Calculated properties

formula & symmetry & system & theory & remark & result \\
\hline
palladium vanadium telluride (PdV$_{2}$Te$_{6}$) & - & Ir substitutional on vanadium (Ir$_\text{V}$) in a sheet, 1 in every 6 substituted & DFT-LDA & - & density of states within about 0.4 eV of the Fermi energy 0.641 states/eV per atom; DOS spin polarization near E$_{F}$ -2.83 %; total spin magnetic moment of the cell 1.089 Bohr magnetons; max. atomic spin moment m$_{s}$ 0.371 Bohr magnetons \\
intermetallic RuCuSn$_{4}$ & Fmmm, No. 69 & - & r²SCAN & - & density of states within about 0.4 eV of the Fermi energy 0.369 states/eV per atom \\
Ta2Nb3Ru & Cmmm & - & GGA-PBEsol & - & density of states within about 0.4 eV of the Fermi energy 0.750 states/eV per atom \\
tantalum niobium carbide (TaNbC) & P3m1, No. 156 & vanadium substitutional on Nb, dopant: V, 11.1% & r²SCAN & - & density of states within about 0.4 eV of the Fermi energy 0.309 states/eV per atom \\
intermetallic IrCo$_{6}$Ni$_{5}$ & Cmmm, No. 65 & Ru substitutional on Co (Ru$_\text{Co}$) (next to 4 Co, 2 Ir and 6 Ni), 1 in every 18 substituted & r2SCAN+rVV10 & - & density of states within about 0.4 eV of the Fermi energy 0.860 states/eV per atom; DOS spin polarization near E$_{F}$ -57.39 %; total spin magnetic moment of the cell 46.98 Bohr magnetons; max. atomic spin moment m$_{s}$ 2.057 Bohr magnetons \\
intermetallic In$_{3}$Sn$_{5}$ & Pmmm, No. 47 & neutral In vacancy (V$_\text{In}$) (next to 2 In and 10 Sn), calculated in a cell of 32 atoms & HSE & - & density of states within about 0.4 eV of the Fermi energy 0.461 states/eV per atom \\
BaGe$_{2}$Mg$_{4}$Si & P4/mmm, No. 123 & neutral Ge vacancy (V$_\text{Ge}$), calculated in a cell of 32 atoms & AM05 & - & density of states within about 0.4 eV of the Fermi energy 0.200 states/eV per atom \\
niobium palladium germanide (NbPdGe) & P$\bar{6}$2m, No. 189 & neutral Nb antisite on the Ge site (Nb$_\text{Ge}$) (next to 3 Nb and 6 Pd), calculated in a cell of 27 atoms & MS-PBEl & doubtful: the average over energy may be far from the value at the Fermi level itself, and can even change the other way & density of states within about 0.4 eV of the Fermi energy 0.716 states/eV per atom \\
beta1-Cu3Al & Fm-3m & Li substituting for Cu (next to 4 Al and 4 Cu), 4.17% Li & HSE & - & density of states within about 0.4 eV of the Fermi energy 0.229 states/eV per atom \\
C$_{2}$SiZr$_{3}$ & P6$_{3}$/mmc, No. 194 & neutral O interstitial (O$_\text{i}$), calculated in a cell of 36 atoms & optPBE-vdW & - & density of states within about 0.4 eV of the Fermi energy 0.288 states/eV per atom \\
C$_{2}$N$_{2}$Nb$_{3}$Ti & R3m, No. 160 & - & HSE & - & density of states within about 0.4 eV of the Fermi energy 0.250 states/eV per atom \\
cobalt aluminum germanide (Co$_{2}$AlGe) & Fm$\bar{3}$m, No. 225 & - & BEEF-vdW & - & density of states within about 0.4 eV of the Fermi energy 0.436 states/eV per atom; DOS spin polarization near E$_{F}$ 25.20 %; max. atomic spin moment m$_{s}$ 0.653 Bohr magnetons \\
As$_{2}$Ga$_{5}$Sb$_{3}$ & Cm, No. 8 & - & r²SCAN & - & density of states within about 0.4 eV of the Fermi energy 0.034 states/eV per atom \\
titanium telluride (Ti$_{5}$Te$_{4}$) & I4/m, No. 87 & - & DFT-LDA & - & density of states within about 0.4 eV of the Fermi energy 0.833 states/eV per atom \\
zinc indium germanide (ZnInGe) & P$\bar{1}$, No. 2 & - & HSE & doubtful: this method may have relaxed the cell to another structure than the given one & density of states within about 0.4 eV of the Fermi energy 0.334 states/eV per atom \\
C$_{3}$NZr$_{6}$ & C2, No. 5 & - & DFT-LDA & - & density of states within about 0.4 eV of the Fermi energy 0.485 states/eV per atom \\